DFT results

* cubic Y$_2$NiRh (Fm-3m): r²SCAN ΔH$_f$ -0.59 eV/atom
* hexagonal KLiBa$_2$Ir$_2$O$_9$ (21-30) surface (P6$_3$/mmc): r²SCAN γ$_{surf}$ 0.64 J/m²
* orthorhombic K$_2$Pt$_2$Ge (Immm): r²SCAN G 25 GPa, modulus of elasticity 65 GPa
* triclinic Ti$_4$TeO$_{11}$ (P-1), temperature: 300: Boltzmann equation in the hybrid HSE06 average lattice thermal conductivity at room temperature from the Boltzmann transport equation (HSE06) 3.71 W/m-K, HSE06 lattice thermal conductivity along the least conductive direction at room temperature 2.72 W/m-K, maximum-to-minimum directional phonon thermal conductivity ratio at room temperature from HSE06 2, mean phonon Γ/ω (HSE06, 300 K) 3.1 %, relative coherence contribution to the lattice thermal conductivity at room temperature (BTE, HSE06) 26.97 %